Computed values

compound, system, functional, lowest normal-mode frequency (harmonic) [cm⁻¹]
gaseous Ga(C7H9N)Cl3 (C7H9N has SMILES Cc1cncc(C)c1), "from the crystal with space group P-1, 2 formula units per primitive cell", rev-vdW-DF2, 7
gaseous Ga(iPr-guan)3, "from the crystal with space group P-1, 2 formula units per primitive cell, hypothetical packing copied from the In analogue", rev-vdW-DF2, 43
gaseous Al2(C7H17N2O)2(Me)4 (C7H17N2O has SMILES CN(C)CC([O-])CN(C)C), "from the crystal with space group P-1, 1 formula unit per primitive cell, hypothetical packing copied from the In analogue, an ordered model of a disordered crystal", rev-vdW-DF2, 15